First-principles data

Q: What does r2SCAN meta-GGA give for cleavage fracture along a (111) sheet of H_i defects in aluminum (Al) [Fm-3m, No. 225] (4.84 H per nm² or 1 per 3 primitive cells of the plane, neutral cell, cut between atomic planes 2.30 Å apart, with H in the crystal before cleaving)?
A: The Bader charge on H is -1.20 e, the d_min(H-Al) is 1.837 Å and the sheet-normal dilatation is 0.07 Å.

Q: What does r2SCAN meta-GGA give for V_O containing one H in amorphous In_1Ga_1Zn_2O_x (charge 0, with H bonded to Zn at 1.63 Å, Ga at 1.77 Å, and 2.38 Å from the nearest O) (remark: a learned potential made the glass)?
A: The Bader charge of H is -0.42 e.

Q: What does r2SCAN meta-GGA give for interstitial hydrogen (H_i) diffusion in ruthenium (Ru) [P63/mmc, No. 194] (at the highest saddle for diffusion along [001], H next to 3 Ru)?
A: The Bader charge on H is -0.20 e and the V_Bader(H) is 2.5 Å^3.

Task: estimate the r2SCAN meta-GGA result for H_i in a-In-Zn-O (In:Zn = 1:3) (charge 0, with H bonded to Zn at 1.85 Å, Zn at 1.98 Å, In at 2.35 Å, and 2.22 Å from the nearest O) (remark: a learned potential made the glass).
Answer: Bader charge of H -0.18 e

Task: estimate the r2SCAN meta-GGA result for V_O containing one H in amorphous In_10Ga_1Zn_1O_x (charge 0, with H bonded to In at 1.87 Å, In at 1.95 Å, and 2.76 Å from the nearest O) (remark: a learned potential made the glass).
Answer: Bader charge of H -0.47 e

Task: estimate the r2SCAN meta-GGA result for V_O containing one H in amorphous In_2Ga_3Zn_1O_x (charge 0, with H bonded to Ga at 1.62 Å, In at 2.17 Å, and 2.66 Å from the nearest O) (remark: a learned potential made the glass).
Answer: Bader charge of H -0.48 e

Q: What does r2SCAN meta-GGA give for an O vacancy holding one H in amorphous In-Zn oxide (In:Zn = 2:1) (charge 0, with H bonded to In at 1.81 Å, In at 2.02 Å, and 2.45 Å from the nearest O) (remark: a learned potential made the glass)?
A: The Bader charge of H is -0.38 e.

Q: What does r2SCAN meta-GGA give for interstitial H in Ti [P63/mmc] (another low site, H next to 4 Ti, 1.76 Å from the nearest ideal Ti site)?
A: The Bader charge on H is -0.92 e and the V_Bader(H) is 6.3 Å^3.

Task: estimate the r2SCAN meta-GGA result for interstitial H in amorphous In-Ga-Zn-O with an In:Ga:Zn atomic ratio of 1:4:1 (charge 0, with H bonded to Zn at 2.04 Å, Ga at 2.14 Å, and 2.18 Å from the nearest O) (remark: a learned potential made the glass).
Answer: Bader charge of H -0.07 e

Task: estimate the r2SCAN meta-GGA result for H trapped at a vacancy of Al in NbAl3 [I4/mmm] (the lowest of the inequivalent Al sites, H next to 2 Nb and 2 Al).
Answer: Bader charge on H -0.51 e and V_Bader(H) 6.6 Å^3

Task: estimate the r2SCAN meta-GGA result for an O vacancy holding one H in amorphous In-Ga-Sn oxide (In:Ga:Sn = 4:1:1) (charge 0, with H bonded to In at 2.00 Å, In at 2.04 Å, and 2.60 Å from the nearest O) (remark: a learned potential made the glass).
Answer: Bader charge of H -0.49 e

Task: estimate the r2SCAN meta-GGA result for an excess hydrogen atom in a-Ti42Si8N50 (in one cell, at the most stable site, with nearby atoms Ti 2.06, Ti 2.08, Ti 2.16, Ti 2.27 Å away) (remark: a learned potential made the glass).
Answer: Bader charge on H -0.60 e, approximate partial volume of H 0.1 Å^3 and max. host atom displacement (Ti moves most) 0.13 Å

Q: What does DFT (PBEsol) give for cleavage fracture along a (0001) sheet of H_i defects in cobalt (Co) [P63/mmc, No. 194] (38.25 H per nm² or 2 per primitive cell of the plane, neutral cell, cut between atomic planes 1.98 Å apart, with H on the relaxed surface after cleaving)?
A: The Bader charge on H is -0.22 e, the d_min(H-Co) is 1.689 Å, the H height above the topmost host atom is 0.92 Å and the magnetic moment on the H atom is 0.02 μB.

Q: What does r2SCAN meta-GGA give for interstitial H in amorphous InGaZnO4 (cooled at 3 K/ps) (charge 0, with H bonded to Zn at 1.68 Å, Ga at 2.11 Å, and 2.34 Å from the nearest O) (remark: a learned potential made the glass)?
A: The Bader charge of H is -0.19 e.

Task: estimate the r2SCAN meta-GGA result for H_O in a-InGaO (In:Ga = 1:5) (charge 0, with H bonded to Ga at 1.61 Å, Ga at 1.75 Å, and 2.38 Å from the nearest O) (remark: a learned potential made the glass).
Answer: Bader charge of H -0.44 e

Q: What does r2SCAN meta-GGA give for H_O in a-InGaO (In:Ga = 1:2) (charge 0, with H bonded to Ga at 1.54 Å, Ga at 1.94 Å, and 2.34 Å from the nearest O) (remark: a learned potential made the glass)?
A: The Bader charge of H is -0.40 e.

Task: estimate the r2SCAN meta-GGA result for hydrogen at an interstitial site in platinum (Pt) [Fm-3m, No. 225] (another low site, H next to 3 Pt, 1.71 Å from the nearest ideal Pt site) (remark: run without spin, though r2SCAN would give the crystal moments).
Answer: Bader charge on H 0.04 e and V_Bader(H) 2.1 Å^3

Q: What does r2SCAN meta-GGA give for the V_Si–H complex in trimolybdenum silicide (Mo3Si) [Pm-3n, No. 223] (H next to 3 Mo)?
A: The Bader charge on H is -0.37 e and the V_Bader(H) is 4.7 Å^3.

Task: estimate the r2SCAN meta-GGA result for hydrogen at an interstitial site in ditantalum nitride (Ta2N) [P-31m, No. 162] (most stable site, H next to 6 Ta and 2 N).
Answer: Bader charge on H -0.66 e and V_Bader(H) 4.6 Å^3

Q: What does r2SCAN meta-GGA give for an extra H atom in amorphous W2N (in one cell, at the highest saddle of the easiest endless path, with nearby atoms W 1.88, W 1.91, W 2.01, W 2.36 Å away) (remark: a learned potential made the glass)?
A: The Bader charge on H is -0.45 e, the approximate partial volume of H is 2.1 Å^3 and the max. host atom displacement (W moves most) is 0.22 Å.

Task: estimate the r2SCAN meta-GGA result for H_O in a-GaZnO (Ga:Zn = 2:1) (charge 0, with H bonded to Zn at 1.71 Å, Ga at 1.84 Å, and 2.46 Å from the nearest O) (remark: a learned potential made the glass).
Answer: Bader charge of H -0.46 e

Q: What does r2SCAN meta-GGA give for H_O in a-GaZnO (Ga:Zn = 1:2) (charge 0, with H bonded to Ga at 1.64 Å, Zn at 1.73 Å, and 2.48 Å from the nearest O) (remark: a learned potential made the glass)?
A: The Bader charge of H is -0.44 e.

Q: What does r2SCAN meta-GGA give for V_O containing one H in amorphous In_1Ga_3Zn_2O_x (charge 0, with H bonded to Ga at 1.55 Å, Ga at 2.00 Å, and 2.24 Å from the nearest O) (remark: a learned potential made the glass)?
A: The Bader charge of H is -0.42 e.

Task: estimate the r2SCAN meta-GGA result for hydrogen at an interstitial site in tungsten (W) [Im-3m, No. 229] (most stable site, H next to 4 W).
Answer: Bader charge on H -0.56 e and V_Bader(H) 3.3 Å^3

Task: estimate the r2SCAN meta-GGA result for the V_N–H complex in niobium nitride (NbN) [P-6m2, No. 187] (H next to 6 Nb and 2 N).
Answer: Bader charge on H -0.60 e and V_Bader(H) 5.7 Å^3

Task: estimate the r2SCAN meta-GGA result for H_i in a-In-Zn-O (In:Zn = 1:5) (charge 0, with H bonded to Zn at 1.71 Å, Zn at 1.82 Å, Zn at 2.12 Å, and 2.51 Å from the nearest O) (remark: a learned potential made the glass).
Answer: Bader charge of H -0.29 e

Task: estimate the r2SCAN meta-GGA result for the V_Al–H complex in nickel monoaluminide (NiAl) [Pm-3m, No. 221] (H next to 2 Ni and 2 Al, one Ni atom moved from its own site to a site of Al).
Answer: Bader charge on H -0.49 e and V_Bader(H) 5.0 Å^3

Task: estimate the r2SCAN meta-GGA result for H_i in a-In-Zn-O (In:Zn = 5:1) (charge 0, with H bonded to Zn at 1.85 Å, and 2.18 Å from the nearest O) (remark: a learned potential made the glass).
Answer: Bader charge of H -0.07 e

Task: estimate the r2SCAN meta-GGA result for an O vacancy holding one H in amorphous Ga2O3 (charge 0, with H bonded to Ga at 1.54 Å, and 2.86 Å from the nearest O) (remark: a learned potential made the glass).
Answer: Bader charge of H -0.34 e

Task: estimate the r2SCAN meta-GGA result for the V_Al–H complex in AlCTi2 [P63/mmc, No. 194] (H next to 3 Ti).
Answer: Bader charge on H -0.64 e and V_Bader(H) 8.3 Å^3

Q: What does r2SCAN meta-GGA give for an O vacancy holding one H in amorphous Ga-Zn oxide (Ga:Zn = 1:5) (charge 0, with H bonded to Zn at 1.64 Å, Zn at 2.25 Å, and 2.83 Å from the nearest O) (remark: a learned potential made the glass)?
A: The Bader charge of H is -0.42 e.

Q: What does r2SCAN meta-GGA give for H trapped at a vacancy of W in WC [P-6m2] (H next to 1 C)?
A: The Bader charge on H is 0.05 e and the V_Bader(H) is 3.3 Å^3.